Hf4Zr16O37S [P1]
functional: DD-r2SCANH with spin-orbit coupling
DD-r2SCANH minimum direct gap minus fundamental gap: 0.00 eV

V7Te10 [C2/m], (20-1) surface
functional: r2SCAN+rVV10
work function: 5.00 eV

Sb7Te [R-3m]
functional: r2SCAN+rVV10
bulk elastic modulus: 38 GPa

GaZnMgS3Cl [Pc]
functional: HSE06
calculated direct band gap: 2.74 eV